DFT results

DFT-r2SCAN run on amorphous Ga-Zn oxide (Ga:Zn = 1:2), Ga atom (with a share of the trapped electrons; neighbours O at 1.83, 1.91 and 1.91 Å; nearest metal Ga at 2.52 Å; 1.5 Å from the defect) at an O vacancy with one H 2.8 Å away (charge -1; as H on metal; the missing O was bonded to 3 Ga; the metals nearest to the vacant site are Ga at 1.5 Å, Ga at 1.6 Å, Ga at 2.5 Å, Zn at 3.3 Å and Zn at 3.7 Å) (remark: such values missed their lab check; a learned potential made the glass; metals trap two of the electrons, and in HSE06 such forms are almost never as stable as charge +1) finished: quadrupole coupling C_Q of ⁷¹Ga = -25.6 MHz, field-gradient asymmetry η = 0.76
HSE06 on r2SCAN geometries run on amorphous gallium zinc oxide with an atomic Ga:Zn ratio of 5:1, Ga atom (bonded to 5 O; 2.34 Å from the defect) at interstitial H (charge +1; as a hydroxyl; nearest metals Ga at 2.3 Å, Ga at 2.4 Å, Ga at 2.5 Å, Ga at 2.6 Å and Ga at 3.4 Å) (remark: such values missed their lab check; a learned potential made the glass; includes a lasting rearrangement of the glass) finished: quadrupole coupling C_Q of ⁷¹Ga = -14.4 MHz
DFT-r2SCAN run on amorphous 1:2:1 indium-gallium-zinc oxide, Ga atom (bonded to 4 O; to 5 O without the defect; 2.20 Å from the defect) at an O vacancy holding one H (charge +1; as H on metal; the missing O was bonded to 1 In and 2 Ga; nearest metals Ga at 1.8 Å, Ga at 2.2 Å, In at 3.3 Å, In at 3.4 Å and Ga at 3.5 Å) (remark: such values missed their lab check; a learned potential made the glass) finished: quadrupole coupling C_Q of ⁷¹Ga = 38.4 MHz, field-gradient asymmetry η = 0.71
LAK on r2SCAN geometries run on amorphous 1:4:1 indium-gallium-zinc oxide, Ga atom (bonded to 4 O; 3.82 Å from the defect) at interstitial H (charge -1; as H on metal; nearest metals Ga at 1.6 Å, Zn at 1.8 Å, Ga at 2.8 Å, Ga at 2.9 Å and Ga at 3.0 Å) (remark: such values missed their lab check; a learned potential made the glass; usually not the lowest form at this charge) finished: quadrupole coupling C_Q of ⁷¹Ga = 18.3 MHz
HSE06 on r2SCAN geometries run on amorphous 2:3:1 indium-gallium-zinc oxide, Ga atom (bonded to 5 O; 3.56 Å from the defect) at an O vacancy holding two H (charge +2; as one H on metal and a hydroxyl; the missing O was bonded to 1 In, 2 Ga and 1 Zn; nearest metals Ga at 1.8 Å, Ga at 2.3 Å, In at 2.4 Å, Zn at 2.8 Å and Ga at 3.4 Å) (remark: such values missed their lab check; a learned potential made the glass) finished: quadrupole coupling C_Q of ⁷¹Ga = 13.1 MHz
LAK on r2SCAN geometries run on amorphous indium gallium oxide with an atomic In:Ga ratio of 2:1, Ga atom (bonded to 5 O at 1.87 to 2.13 Å), no defects, quench #6 (remark: such values missed their lab check; a learned potential made the glass; the sign means little, as η is near 1) finished: quadrupole coupling C_Q of ⁷¹Ga = -18.4 MHz
LAK on r2SCAN geometries run on amorphous indium gallium oxide with an atomic In:Ga ratio of 3:1, Ga atom (bonded to 5 O; 3.61 Å from the defect) at an O vacancy (charge +2; the missing O was bonded to 3 In; nearest metals In at 2.4 Å, In at 2.6 Å, In at 2.8 Å, In at 2.8 Å and Ga at 2.9 Å) (remark: such values missed their lab check; a learned potential made the glass; the sign means little, as η is near 1) finished: quadrupole coupling C_Q of ⁷¹Ga = -20.9 MHz
LAK on r2SCAN geometries run on amorphous Ga-Zn oxide (Ga:Zn = 1:1), Ga atom (bonded to 4 O and 1 H; to 5 O without the defect; 2.10 Å from the defect) at an O vacancy holding one H (charge +1; as H on metal; the missing O was bonded to 2 Ga and 2 Zn; nearest metals Ga at 1.8 Å, Ga at 2.1 Å, Zn at 2.4 Å, Zn at 2.4 Å and Zn at 3.5 Å) (remark: such values missed their lab check; a learned potential made the glass; the sign means little, as η is near 1) finished: quadrupole coupling C_Q of ⁷¹Ga = -34.4 MHz
HSE06 on r2SCAN geometries run on amorphous gallium zinc oxide with an atomic Ga:Zn ratio of 2:1, Ga atom (bonded to 4 O; 3.70 Å from the defect) at an O vacancy with one H 2.3 Å away (charge -1; as H on metal; the missing O was bonded to 2 Ga and 1 Zn; the metals nearest to the vacant site are Zn at 1.2 Å, Ga at 1.7 Å, Ga at 2.5 Å, Ga at 3.0 Å and Ga at 3.1 Å) (remark: such values missed their lab check; a learned potential made the glass; metals trap two of the electrons; the sign means little, as η is near 1) finished: quadrupole coupling C_Q of ⁷¹Ga = 18.4 MHz
LAK on r2SCAN geometries run on a-Ga2O3, Ga atom (bonded to 4 O; 3.01 Å from the defect) at an O vacancy holding one H (charge +1; as H on metal; the missing O was bonded to 3 Ga; nearest metals Ga at 1.7 Å, Ga at 2.1 Å, Ga at 2.3 Å, Ga at 3.3 Å and Ga at 3.3 Å) (remark: such values missed their lab check; a learned potential made the glass) finished: quadrupole coupling C_Q of ⁷¹Ga = -15.0 MHz
HSE06 on r2SCAN geometries run on amorphous indium gallium oxide with an atomic In:Ga ratio of 1:5, Ga atom (bonded to 5 O; 3.79 Å from the defect) at interstitial H (charge -1; as a hydroxyl; nearest metals Ga at 2.6 Å, Ga at 2.6 Å, Ga at 2.8 Å, Ga at 2.8 Å and In at 3.0 Å) (remark: such values missed their lab check; a learned potential made the glass; the structure isn't a minimum in HSE06; metals trap two of the electrons, and in HSE06 such forms are almost never as stable as charge +1; includes a lasting rearrangement of the glass) finished: quadrupole coupling C_Q of ⁷¹Ga = 27.2 MHz
HSE06 on r2SCAN geometries run on amorphous indium gallium oxide with an atomic In:Ga ratio of 1:2, Ga atom (neighbours O at 1.85, 1.87, 1.87 and 1.90 Å; nearest metal Ga at 3.09 Å; 2.34 Å from the defect) at an O vacancy (charge +2; the missing O was bonded to 1 In and 2 Ga; nearest metals Ga at 2.0 Å, Ga at 2.3 Å, In at 2.5 Å, Ga at 2.9 Å and Ga at 3.1 Å) (remark: such values missed their lab check; a learned potential made the glass) finished: quadrupole coupling C_Q of ⁷¹Ga = 35.1 MHz, field-gradient asymmetry η = 0.12
r2SCAN with semicore states run on amorphous In-Ga-Zn oxide (In:Ga:Zn = 2:1:3), Ga atom (bonded to 4 O at 1.81 to 1.89 Å), defect-free, quenched sample 4 (remark: such values missed their lab check; a learned potential made the glass) finished: quadrupole coupling C_Q of ⁷¹Ga = 16.1 MHz
LAK on r2SCAN geometries run on amorphous indium gallium oxide with an atomic In:Ga ratio of 1:1, Ga atom (bonded to 4 O; 3.61 Å from the defect) at an O vacancy with one H 3.4 Å away (charge -1; as H on metal; the missing O was bonded to 3 In and 1 Ga; the metals nearest to the vacant site are In at 1.5 Å, In at 2.0 Å, Ga at 2.2 Å, In at 3.3 Å and Ga at 3.6 Å) (remark: such values missed their lab check; a learned potential made the glass; metals trap two of the electrons, and in HSE06 such forms are almost never as stable as charge +1; the sign means little, as η is near 1) finished: quadrupole coupling C_Q of ⁷¹Ga = 14.4 MHz
HSE06 on r2SCAN geometries run on amorphous In-Ga-Zn oxide (In:Ga:Zn = 1:1:2), Ga atom (bonded to 4 O; 3.65 Å from the defect) at an O vacancy holding one H (charge -1; as H on metal; the missing O was bonded to 1 In, 1 Ga and 2 Zn; nearest metals In at 1.6 Å, Ga at 1.6 Å, Zn at 2.5 Å, Ga at 2.9 Å and Zn at 2.9 Å) (remark: such values missed their lab check; a learned potential made the glass; metals trap two of the electrons, and in HSE06 such forms are almost never as stable as charge +1) finished: quadrupole coupling C_Q of ⁷¹Ga = -16.9 MHz
LAK on r2SCAN geometries run on amorphous gallium zinc oxide with an atomic Ga:Zn ratio of 1:5, Ga atom (bonded to 4 O; 3.80 Å from the defect) at an O vacancy (charge 0; the missing O was bonded to 1 Ga and 3 Zn; nearest metals Ga at 1.6 Å, Zn at 1.7 Å, Zn at 2.6 Å, Zn at 2.8 Å and Ga at 3.2 Å) (remark: such values missed their lab check; a learned potential made the glass) finished: quadrupole coupling C_Q of ⁷¹Ga = -8.6 MHz
DFT-r2SCAN run on low-density amorphous InGaZnO4 (4.75 g/cm³), Ga atom (bonded to 4 O; 3.26 Å from the defect) at an O vacancy with one H 4.3 Å away (charge +1; as H on metal; the missing O was bonded to 2 In and 1 Ga; the metals nearest to the vacant site are Ga at 1.9 Å, In at 2.4 Å, In at 2.9 Å, Zn at 3.3 Å and Zn at 4.0 Å) (remark: such values missed their lab check; a learned potential made the glass) finished: quadrupole coupling C_Q of ⁷¹Ga = -19.3 MHz, field-gradient asymmetry η = 0.71